First-principles data

Cs7Fe4F15 (No. 14) was studied in r2SCAN+U, where its shear modulus equals 14 GPa and its Young's modulus equals 37 GPa.